HSE06 gives Mg6 O8 Ti1 (space group C2) a formation energy of -2.9 eV per atom.
r2SCAN predicts that Co3 Ni2 Pt1 (space group C2/m) has a formation energy of -0.1 eV per atom.
r²SCAN+rVV10 predicts that Bi1 Ca4 O1 P1 (space group P4/nmm) (no spin) has a formation energy of -1.8 eV per atom.
r2SCAN predicts that F6 Ga1 In1 Rb2 (space group Fm-3m) has a formation energy of -2.8 eV per atom.
HSE06 gives ScGa3O6 (space group P-1) a formation energy of -2.4 eV per atom.
r²SCAN+U predicts that Cu2 Mo4 O16 Sr3 (space group P-1) has a formation energy of -2.3 eV per atom.
r²SCAN+rVV10 predicts that GdIn11Ge6Te35Se (space group P1) has a formation energy of -0.2 eV per atom.
r²SCAN+rVV10 gives In1 Sc1 Se3 (space group R3m) a formation energy of -1.3 eV per atom.
r2SCAN gives Ac2 Au1 Rb3 S4 (space group P21/m) a formation energy of -1.8 eV per atom.
HSE06 predicts that KBa5Po(BO3)3 (space group Iba2) has a formation energy of -2.6 eV per atom.
r2SCAN predicts that Al1 C4 N1 Si4 (space group Pmn21) has a formation energy of -0.5 eV per atom.
r2SCAN gives Ga3 Rh10 Ti7 (space group C2/m) a formation energy of -0.9 eV per atom.
r²SCAN+rVV10 predicts that Au1 Mg2 Rh1 Sb2 (space group I-42d) has a formation energy of -0.5 eV per atom.
r²SCAN+U gives Al2VO4 (space group P4122) a formation energy of -3.0 eV per atom.
r2SCAN gives F3 H2 N1 Zn2 (space group P21/m) a formation energy of -1.6 eV per atom.
r2SCAN gives O17 Pb12 (space group P-1) a formation energy of -1.1 eV per atom.
r²SCAN+U gives Cr1 O48 W12 Y11 (space group P2/m) a formation energy of -2.9 eV per atom.
r2SCAN predicts that Pr1 Rh1 S3 (space group Cmcm) has a formation energy of -1.5 eV per atom.
r²SCAN+rVV10 gives Al4AsP3 (space group P63mc) a formation energy of -0.7 eV per atom.
r²SCAN+U predicts that Ni1 O4 W1 (space group P2/c) has a formation energy of -1.9 eV per atom. In experiments on Ni1 O4 W1 (P2/c), the formation enthalpy is -1128.8 kJ/mol (monoclinic, 298 K).
r2SCAN predicts that B2 W1 (space group Pmmn) has a formation energy of -0.4 eV per atom.
HSE06+D3 predicts that F1 Ga8 H1 N8 O3 Zn3 (space group Cmc21) has a formation energy of -1.0 eV per atom.
PBEsol gives In3 Pd4 Sn1 (space group R3) a formation energy of -0.5 eV per atom.
r²SCAN+rVV10 predicts that As24 La29 Se3 Te4 (space group C2/m) has a formation energy of -1.9 eV per atom.